Simulation summary

Task: estimate the r2SCAN result for clinopyroxene ZnSiO3.
Answer: Fröhlich coupling constant α for electrons 2.04, electron polaron stabilization energy 137 meV, polaron mass for electrons 0.63 mₑ, hole polaron coupling constant (Froehlich alpha) 5.41, E_b (hole polaron) 389 meV and average longitudinal optical (LO) phonon energy 66 meV

Task: estimate the r2SCAN result for Ba3Ga2Ge4O14 [P321, trigonal].
Answer: Fröhlich coupling constant α for electrons 1.96, electron polaron stabilization energy 112 meV, polaron mass for electrons 0.55 mₑ, hole polaron coupling constant (Froehlich alpha) 7.33 and average longitudinal optical (LO) phonon energy 55 meV

Q: What does r2SCAN give for Cu2MgO4 [I41/a, tetragonal]?
A: The Fröhlich coupling constant α for electrons is 1.28, the electron polaron stabilization energy is 50 meV, the polaron mass for electrons is 2.6 mₑ, the hole polaron coupling constant (Froehlich alpha) is 1.62, the E_b (hole polaron) is 67 meV and the polaron effective mass m_p* (holes) is 4.6 mₑ.

Task: estimate the r2SCAN result for wolframite InTaO4.
Answer: Fröhlich coupling constant α for electrons 2.41, electron polaron stabilization energy 187 meV, polaron mass for electrons 1.8 mₑ, hole polaron coupling constant (Froehlich alpha) 3.34, E_b (hole polaron) 264 meV and polaron effective mass m_p* (holes) 4.6 mₑ

Q: What does r²SCAN+rVV10 and r²SCAN give for La3AlSe6 [Cmc21, orthorhombic]?
A: The Fröhlich coupling constant α for electrons is 2.07, the electron polaron stabilization energy is 56 meV, the polaron mass for electrons is 1.7 mₑ, the hole polaron coupling constant (Froehlich alpha) is 2.36, the E_b (hole polaron) is 63 meV and the polaron effective mass m_p* (holes) is 2.3 mₑ.

Q: What does r2SCAN give for Ga2TiO5 [P21, monoclinic]?
A: The Fröhlich coupling constant α for electrons is 3.87, the electron polaron stabilization energy is 309 meV, the polaron mass for electrons is 6.6 mₑ, the hole polaron coupling constant (Froehlich alpha) is 3.55, the E_b (hole polaron) is 283 meV and the polaron effective mass m_p* (holes) is 5.4 mₑ.

Task: estimate the r²SCAN+rVV10 and r²SCAN result for paraelectric SbSI [Pnma].
Answer: Fröhlich coupling constant α for electrons 1.93, electron polaron stabilization energy 29 meV, polaron mass for electrons 0.57 mₑ, hole polaron coupling constant (Froehlich alpha) 2.65, E_b (hole polaron) 41 meV and polaron effective mass m_p* (holes) 1.5 mₑ

Task: estimate the r2SCAN result for orthorhombic Ba2SiO4 [Pnma, orthorhombic].
Answer: Fröhlich coupling constant α for electrons 3.66, electron polaron stabilization energy 170 meV, polaron mass for electrons 1.7 mₑ, hole polaron coupling constant (Froehlich alpha) 10.1 and average longitudinal optical (LO) phonon energy 44 meV

Task: estimate the r²SCAN+rVV10 and r²SCAN result for ordered Sb2Se2.25S0.75 [P-1, triclinic].
Answer: Fröhlich coupling constant α for electrons 1.14, electron polaron stabilization energy 21 meV, polaron mass for electrons 0.52 mₑ, hole polaron coupling constant (Froehlich alpha) 1.53, E_b (hole polaron) 30 meV and polaron effective mass m_p* (holes) 1.3 mₑ

Task: estimate the r2SCAN result for cryolite-type Na3GaF6.
Answer: Fröhlich coupling constant α for electrons 5.26, electron polaron stabilization energy 240 meV, polaron mass for electrons 2.6 mₑ, hole polaron coupling constant (Froehlich alpha) 29.1 and average longitudinal optical (LO) phonon energy 42 meV

Q: What does r2SCAN give for Mg3HgO4 [Pmn21]?
A: The Fröhlich coupling constant α for electrons is 1.27, the electron polaron stabilization energy is 80 meV, the polaron mass for electrons is 0.42 mₑ, the hole polaron coupling constant (Froehlich alpha) is 3.75, the E_b (hole polaron) is 247 meV and the average longitudinal optical (LO) phonon energy is 62 meV.

Q: What does r2SCAN give for BaVO2(PO4) [P21/c, monoclinic]?
A: The Fröhlich coupling constant α for electrons is 11.9, the hole polaron coupling constant (Froehlich alpha) is 7.22 and the average longitudinal optical (LO) phonon energy is 50 meV.

Task: estimate the r2SCAN result for kyanite (Al2SiO5) [P-1].
Answer: Fröhlich coupling constant α for electrons 1.64, electron polaron stabilization energy 174 meV, polaron mass for electrons 0.57 mₑ, hole polaron coupling constant (Froehlich alpha) 4.20, E_b (hole polaron) 463 meV and polaron effective mass m_p* (holes) 8.1 mₑ

Task: estimate the r2SCAN result for Bi2Ge3O9 [P63/m, hexagonal].
Answer: Fröhlich coupling constant α for electrons 2.71, electron polaron stabilization energy 152 meV, polaron mass for electrons 1.5 mₑ, hole polaron coupling constant (Froehlich alpha) 3.71, E_b (hole polaron) 212 meV and polaron effective mass m_p* (holes) 3.8 mₑ

Task: estimate the r2SCAN result for ZnSeO4·H2O [C2/c, monoclinic].
Answer: Fröhlich coupling constant α for electrons 2.43, electron polaron stabilization energy 136 meV, polaron mass for electrons 0.77 mₑ, hole polaron coupling constant (Froehlich alpha) 6.80 and average longitudinal optical (LO) phonon energy 54 meV

Task: estimate the r²SCAN+rVV10 and r²SCAN result for ordered Cd0.5Zn0.5Se [R3m, rhombohedral].
Answer: Fröhlich coupling constant α for electrons 0.375, electron polaron stabilization energy 10 meV, polaron mass for electrons 0.11 mₑ, hole polaron coupling constant (Froehlich alpha) 0.879, E_b (hole polaron) 25 meV and polaron effective mass m_p* (holes) 0.70 mₑ